At the HSE level, YIrAgAl5 in C2/m (-2% uniaxial strain along [010]) shows a volume of 18 A^3/atom.
At the MS1 level, Sc₆Bi₂SbTe₃ in C2/m ((001) plane strained biaxially by -4.5%, remaining dimensions unchanged) shows a calculated VBM–CBM gap of 0.0 eV.
According to r²SCAN, Ta3Zr2CN4 in P3m1 has an a-axis length of 3.024 Å, a c lattice constant of 14.51 Å, a crystal density of 11.46 g cm⁻³ and a mean distance to the closest neighbouring atom of 2.235 Å.
At the PBEsol+DMFT level, intermetallic Co₂Pt₂PdNi in P4mm shows a long-time d-shell moment in the paramagnet (maximum over sites) of 1.578 Bohr magnetons, a maximum instantaneous local moment of a d shell of 1.891 Bohr magnetons and a quasiparticle mass enhancement of 3.269.
According to PBEsol+DMFT, nickel tantalate (NiTa₂O₆) in Cmmm (remark: not the ground state) has a long-time d-shell moment in the paramagnet (maximum over sites) of 1.856 Bohr magnetons and a maximum instantaneous local moment of a d shell of 1.899 Bohr magnetons.
According to HSE, CsMgF3 in Pm-3m has a heat of formation of -3.3 eV atom⁻¹.
According to BEEF-vdW, Ta2Sn3Te10 in P-3m1 (+3% biaxial strain in the (0001) plane) has a near-Fermi-level density of states (DOS, window half-width ≈ 0.4 eV) of 0.590 states/eV per atom.
At the r2SCAN+rVV10 level, SbMnSe₅ in P2₁/m shows a heat of formation of -0.3 eV atom⁻¹.
According to GGA-PBEsol, Th₄N₂Bi₂SO in C222 (ε_biax = +1.5% in the (100) plane) has a volume of 23 A^3/atom.
According to PET-OMat-S (machine-learned potential), the holmium potassium selenide HoKSe₂ in R3̄m has a heat of formation of -1.8 eV atom⁻¹.
At the GGA-PBEsol level, intermetallic Hf₄Ta₄MnFe₇ in P4̄3m shows a volume of 14 A^3/atom.
At the optB88-vdW level, Ge₆HfSe₈ in R3̄ shows a calculated minimum direct band gap of 1.286 eV.
At the r²SCAN level, Cd₂SeTe in P4/nmm (uniaxial [100] strain of +3%, laterally clamped) shows a mean distance to the closest neighbouring atom of 2.835 Å, a smallest first-neighbour distance of cadmium of 2.759 Å and a maximum first-shell Cd–neighbour separation r_max of 3.230 Å.
According to DD-RSH-CAM, C₃H₄I₂O₂ in P2₁/c has a calculated VBM–CBM gap of 5.7 eV.
At the GGA-PBEsol level, Y₂FeMoCSi₂ in Cm shows a volume of 16 A^3/atom.
At the GGA-PBEsol level, intermetallic USn in R3̄m (uniaxial [0001] strain of +0.8%) (remark: without LO-TO splitting) shows a top zone-centre optical mode of 147 cm-1.
At the HSE level, boron monosulfide (BS) in P6₃mc (remark: doubtful: it includes the strain energy of another functional's geometry) shows a heat of formation of 0.6 eV atom⁻¹.
At the r²SCAN level, Cu10AlCo in P-62m (remark: doubtful) shows a RI at 589 nm of 1.644.
According to PET-MAD-S 1.6 (machine-learned potential), Ge₃Si₃C₂ in Pm has a volume of 16 A^3/atom.
At the rVV10 level, La₂Sb₂Te₃ in R3̄m shows a volume of 35 A^3/atom.
According to GLLB-SC, beta-cristobalite silicon(IV) oxide in I4̄2d (sheared by +2.25% between the [100] and [001] axes) (remark: doubtful) has a hole effective mass (harmonic mean over directions) of 2.812 m₀.
According to rMS-RPBEl, intermetallic Hf₄Pt₃Au in Pm has a heat of formation of -1.0 eV atom⁻¹.
At the PET-MAD-S 1.6 (machine-learned potential) level, Lu2Sc6SbAs7 in Imm2 (-1% uniaxial strain along [010]) shows a volume of 21 A^3/atom.
At the r2SCAN+D3(BJ)-ATM level, Li₂Ga₂SiS₆ in Cc shows a lowest optical phonon frequency at Γ (imaginary shown as negative) of 57.19 cm-1, a one-third of the trace of the high-frequency dielectric tensor of 4.683 and a mean long-wavelength refractive index of 2.164.
According to MACE-MPA-0 (machine-learned potential), intermetallic MnPd₆In in I4mm has a volume of 16 A^3/atom.
At the r²SCAN level, the hafnium gallium carbide Hf₅Ga₂C₃ in R3̄m (ε_biax = +1.6% in the (101̄0) plane) shows a near-Fermi-level density of states (DOS, window half-width ≈ 0.2 eV) of 0.245 states/eV per atom, a ΔE vs. the undeformed cell of 8.544 meV per atom and an average in-plane normal stress (+ tensile, − compressive) of 5.440 GPa.
At the GGA-PBEsol level, Ca4ZnPb2 in R-3m (remark: without LO-TO splitting) shows a top zone-centre optical mode of 172 cm-1.
At the GGA-PBEsol level, Cd₂SSe in P3m1 shows a volume of 26 A^3/atom.
According to AM05, Sc3Hf2N4 in R-3m has a near-Fermi-level density of states (DOS, window half-width ≈ 0.2 eV) of 0.327 states/eV per atom.
At the TM level, the tungsten molybdenum oxide WMoO₄ in Amm2 (remark: doubtful: it includes the strain energy of another functional's geometry) shows a heat of formation of -1.9 eV atom⁻¹.
At the HSE06+D3(BJ) level, VClBr₃ in Pmn2₁ (external pressure of 1.5 GPa) shows a net magnetization of 0.2 μB per atom.
According to MACE-MPA-0 (machine-learned potential), In₃Ga₃PAs₅ in R3 (uniaxial [0001] strain of +1%) has a ΔE vs. the undeformed cell of 0.853 meV per atom and a longitudinal stress in uniaxial tension (+) or compression (−) of 1.039 GPa.